We ran r2SCAN+rVV10 on trimethylaluminium adsorbed on pristine W(110) (slab cell with a surface area of 1.13 nm²) and found that its shortest distance from the molecule's Al to the surface's W is 2.69 Å, its shortest distance from the molecule's C to the surface's W is 2.55 Å and its net QTAIM (Bader) charge of the adsorbed species is 0.02 e.